1. Y2Au3InAl4 (space group P-4m2): DFT-r2SCAN EFG tensor eigenvalue Vzz for Y 5.17 ×10²¹ V/m², EFG asymmetry parameter η at the Y site 0.09, EFG tensor eigenvalue Vzz for In -10.3 ×10²¹ V/m², EFG asymmetry parameter η at the In site 0.00, size of the In NMR quadrupolar coupling CQ 193 MHz, highest ν_NQR(In) 32.2 MHz